First-principles data

rSCAN run on Ac2Cd2AsPO2 (space group Imma) (remark: doubtful: it includes the strain energy of another functional's geometry) finished: mixing enthalpy with respect to P4/nmm AcCdPO and P4/nmm AcCdAsO = 1.531 meV per atom
vdW-DF3-opt1 run on CaZnGe (space group P6_3/mmc), (11-20) slab, film 8.5 angstroms in thickness finished: electron affinity (EA) = 3.65 eV
DFT (LDA) run on Ga6PSb2As3 (space group P1) (remark: doubtful: it includes the strain energy of another functional's geometry) finished: formation energy from the elements = -0.26 eV per atom
DFT (r2SCAN) run on Sc6IrSe2 (space group P-62m) finished: near-Fermi-level density of states (DOS, window half-width ≈ 0.4 eV) = 0.951 states/eV per atom
hybrid DFT (HSE06) run on ordered GaSe0.5S0.5, two-dimensional crystal finished: electron affinity (EA) = 3.56 eV
DFT-PBEsol run on NaIrPb2O6 (space group R3), neutral Na vacancy (V_Na), 40-atom host supercell finished: near-Fermi-level density of states (DOS, window half-width ≈ 0.4 eV) = 0.405 states/eV per atom
hybrid DFT (HSE06) run on Ta3Nb2CrC6 (space group P3m1), neutral Cr on the Ta site (Cr_Ta) (site 2 of 3), 48-atom cell, chemical potentials of the pure elements (remark: doubtful: it includes the strain energy of another functional's geometry) finished: defect formation energy = 2.06 eV
DFT-PBEsol run on ordered InGaS1.5Se1.5 (space group C2), (100) slab, film 4.8 angstroms in thickness finished: surface formation energy = 0.30 J/m2
HSE06@PBE run on wurtzite aluminum arsenide (space group P6_3mc), (11-20) slab, film 10.0 angstroms in thickness finished: calculated minimum direct band gap = 2.532 eV [experimental value: bulk AlAs (F-43m): smallest direct gap = 3.13 eV (Γ point)]
TM run on damiaoite (PtIn2), Co on the Pt site (Co_Pt), on 1 of 8 sublattice sites finished: near-Fermi-level density of states (DOS, window half-width ≈ 0.4 eV) = 0.451 states/eV per atom
MS1 run on ordered W0.5Mo0.5S0.5Se1.5 (space group P2/m), two-dimensional crystal, 1L (remark: doubtful) finished: electron affinity (EA) = 3.61 eV
r2SCAN+SOC run on ordered ZnS0.375Te0.625 (space group Pm), neutral Zn vacancy (V_Zn) (site 1 of 8), 32-atom cell, chemical potentials of the pure elements (remark: doubtful: it includes the strain energy of another functional's geometry) finished: defect formation energy = 2.37 eV
DFT-PBEsol run on CrWCN (space group P3m1) finished: lowest q = 0 optical phonon frequency ν_opt (minus sign if imaginary) = 230.8 cm^-1
DFT (r2SCAN) run on Cr4SnS8 (space group F-43m), (001) slab, film 10.0 angstroms in thickness (remark: doubtful: the gap is so narrow that the bands may be crossed or inverted) finished: calculated band-gap energy = 0.04 eV
DFT-PBEsol run on Mg2FeGa3 (space group P6_3/mmc), (10-10) slab, film 13.5 angstroms in thickness finished: near-Fermi-level density of states (DOS, window half-width ≈ 0.2 eV) = 0.455 states/eV per atom, largest on-site spin moment = 1.433 μ_B
DFT (r2SCAN) run on ordered In0.2Ga0.8P (space group I-4m2) finished: formation energy from the elements = -0.47 eV per atom
DFT-PBEsol run on MnPt7 (space group I4/mmm) finished: near-Fermi-level density of states (DOS, window half-width ≈ 0.4 eV) = 1.073 states/eV per atom, largest on-site spin moment = 3.930 μ_B
hybrid DFT (HSE06) run on Cs2GeBr6 (space group Fm-3m) finished: a = 10.99 Å, density = 4.090 g/cm^3, nearest-neighbor distance averaged over all atoms = 2.802 Å, separation of the closest pair of atoms = 2.490 Å
PET-OMat-S (machine-learned potential) run on CsKSiH6 (space group F-43m) finished: formation energy from the elements = -0.20 eV per atom
DFT-PBEsol run on Sc4AuAg2In (space group R-3m), neutral Au on the Sc site (Au_Sc) (14-fold site), 32-atom cell, chemical potentials of the pure elements finished: defect formation energy = 0.20 eV
hybrid DFT (HSE06) run on Ti2Cu3Si (space group P63/mmc), (10-10) surface, 4.2 Å film finished: calculated band-gap energy = 0.00 eV
BLYP run on Si2C (disilicon carbide) (space group P2/m) finished: near-Fermi-level density of states (DOS, window half-width ≈ 0.4 eV) = 0.115 states/eV per atom
DFT (r2SCAN) run on L12 AuCu3 (space group Pm-3m), In substituting for Cu, 16.7% In finished: average distance from the impurity site to the 12 nearest atoms = 2.723 Å, volume change per atom = 9.618 %
DFT (r2SCAN) run on Y2Ir5P2 (space group P4/mmm) finished: near-Fermi-level density of states (DOS, window half-width ≈ 0.4 eV) = 0.331 states/eV per atom
HISS run on Pb2CdSeTe2 (space group C2/m), (110) slab, film 8.3 angstroms in thickness finished: calculated minimum direct band gap = 2.171 eV
DFT (r2SCAN) run on Cr5Co (space group Cmmm), (100) slab, film 5.9 angstroms in thickness (remark: doubtful) finished: calculated band-gap energy = 0.00 eV
DFT (LDA) run on NbW2 (space group P-3m1), (10-10) slab, film 7.8 angstroms in thickness finished: WF = 4.22 eV
PET-OMat-S (machine-learned potential) run on Ba4Au5Ge3 (space group Cm), neutral Au on the Ge site (Au_Ge) (next to 2 Au and 1 Ge), 36-atom cell, chemical potentials of the pure elements finished: defect formation energy = -0.07 eV
DFT (r2SCAN) run on NiCo2Si2 (space group Pmma) finished: a = 4.800 Å, lattice constant b = 3.682 Å, unit-cell parameter c = 6.385 Å, density = 6.849 g/cm^3, nearest-neighbor distance averaged over all atoms = 2.305 Å, mean interatomic distance between cobalt and its 10 nearest neighbouring atoms = 2.376 Å
DFT-PBEsol run on Nb5VCr2 (space group C2) finished: calculated band-gap energy = 0.00 eV
DFT (r2SCAN) run on SnSb3 (space group Pmm2), neutral H interstitial (H_i), 32-atom host supercell finished: maximum change in position of a host atom = 0.724 Å
r2SCAN+D3(BJ)-ATM run on WZn6 (space group Fm-3m), neutral Zn-on-W antisite, 28-atom cell (remark: doubtful) finished: near-Fermi-level density of states (DOS, window half-width ≈ 0.4 eV) = 0.370 states/eV per atom